Simulation summary

When a two-dimensional structure of CuGeO3 (C2/m, No. 12) (thickness 1 layer) is calculated with HSE06+D3 (remark: not the ground state), the mean distance to the nearest neighbour is 1.794 Å, the height between the outermost atoms is 6.244 Å, the lattice constant a is 2.929 Å and the lattice constant b is 11.10 Å.

When a (100)-oriented surface of O3SeSr (Pnma, No. 62) (thickness t = 6.2 Å) is calculated with DFT-HSE06, the mean distance to the nearest neighbour is 1.871 Å, the distance between the film's outermost nuclei is 4.543 Å and the shortest distance between two atoms is 1.667 Å.

We ran DFT-HSE06 on a (110)-oriented surface of Ga2N3Sc (Cmc2_1, No. 36) (thickness t = 9.7 Å) and found that its mean distance to the nearest neighbour is 1.915 Å, its distance between the film's outermost nuclei is 8.640 Å and its shortest distance between two atoms is 1.824 Å.

We ran DFT-r2SCAN on a (10-10)-oriented surface of AlCu3La2 (P6_3/mmc, No. 194) (thickness t = 9.6 Å) and found that its mean distance to the nearest neighbour is 2.676 Å, its distance between the film's outermost nuclei is 8.242 Å and its shortest distance between two atoms is 2.472 Å.

We ran DFT-r2SCAN on a (110)-oriented surface of pyrite-type NaO2 (thickness t = 7.7 Å) and found that its mean distance to the nearest neighbour is 1.658 Å, its distance between the film's outermost nuclei is 4.834 Å and its shortest distance between two atoms is 1.345 Å.

When a (001)-oriented surface of ferrous pseudobrookite (FeO5Ti2) (thickness t = 10.0 Å) is calculated with DFT-HSE06, the mean distance to the nearest neighbour is 1.835 Å, the distance between the film's outermost nuclei is 9.079 Å and the shortest distance between two atoms is 1.678 Å.

When a thin film exposing the (100) face of Hf3Si (thickness ~11 Å, Mn replacing the outermost Hf atoms) is calculated with DFT-PBEsol, the mean distance to the nearest neighbour is 2.656 Å, the height between the outermost atoms is 9.831 Å and the distance from a replaced site to the nearest atom of the rest of the film is 2.490 Å.

We ran DFT-PBEsol on a (001) film of NdTe (about 10 Å thick, with Mn for the outermost Nd) and found that its mean distance to the nearest neighbour is 2.938 Å, its height between the outermost atoms is 6.250 Å and its distance from a replaced site to the nearest atom of the rest of the film is 2.751 Å.

When a (100)-oriented surface of CoCr5 (Cmmm, No. 65) (thickness t = 5.9 Å) is calculated with DFT-PBEsol (remark: doubtful), the mean distance to the nearest neighbour is 2.393 Å, the distance between the film's outermost nuclei is 3.964 Å and the shortest distance between two atoms is 2.359 Å.

When a (110)-oriented surface of AsCuO4 (I4_1md, No. 109) (thickness t = 9.0 Å) is calculated with DFT-r2SCAN, the mean distance to the nearest neighbour is 1.803 Å, the distance between the film's outermost nuclei is 8.625 Å and the shortest distance between two atoms is 1.732 Å.

We ran DFT-PBEsol on a (110)-oriented surface of PdV (P4/mmm, No. 123) (thickness t = 9.4 Å) and found that its mean distance to the nearest neighbour is 2.566 Å, its distance between the film's outermost nuclei is 7.474 Å and its shortest distance between two atoms is 2.477 Å.

We ran DFT-r2SCAN on the (110) surface of WRu3CoSi5 (P4mm) (8.2 Å film) and found that its mean distance to the nearest neighbour is 2.411 Å, its distance between the film's outermost nuclei is 6.519 Å and its shortest distance between two atoms is 2.231 Å.